- NiPtSnO6 (P4_2nm, No. 102): r²SCAN+U B0 160 GPa
- ZrPd4Zn3 (R-3m, No. 166): r²SCAN B0 155 GPa
- La2Fe2Si2C (C2/m, No. 12): r²SCAN B0 80 GPa
- Na3Cd2SbO6 (C2/m): r²SCAN B0 93 GPa
- LiSrMoF6 (P312): r²SCAN+U B0 58 GPa
- La2YAl2 (Immm, No. 71): r²SCAN B0 49 GPa
- La3BiTe3 (R-3, No. 148): r²SCAN+rVV10 B0 44 GPa
- BaLa2Te4 (Pnma, No. 62): r²SCAN+rVV10 B0 39 GPa
- La2Pd4InSi3 (P-4m2, No. 115): r²SCAN B0 120 GPa
- Ag2AsSe3 (Imm2): r²SCAN+rVV10 B0 44 GPa
- FePd2 (P-3m1, No. 164): r²SCAN B0 176 GPa
- NiGe (C2/m): r²SCAN B0 151 GPa
- CrFeAs4 (P2/m): r²SCAN B0 107 GPa
- CaBiCrO5 (P2_1/c, No. 14): r²SCAN+U B0 56 GPa
- Ag2Au7 (P-31m, No. 162): r²SCAN B0 143 GPa
- FeAuO4 (I4_1md, No. 109): r²SCAN+U B0 205 GPa
- NdOsSi3 (I4mm, No. 107): r²SCAN B0 129 GPa
- CaCu5-type YFe5: r²SCAN B0 119 GPa
- Mg4Au2Sn (R-3m, No. 166): r²SCAN B0 59 GPa
- Ba2AgBi3 (Pmm2, No. 25): r²SCAN+rVV10 B0 36 GPa
- Sc2HfRh3 (Cmmm, No. 65): r²SCAN B0 154 GPa
- C12H8MnN10 (P-1, No. 2): r²SCAN+rVV10 B0 13 GPa
- Ba2Pd2Pt (Immm): r²SCAN B0 64 GPa
- SrZrTeO6 (P-31c): r²SCAN B0 95 GPa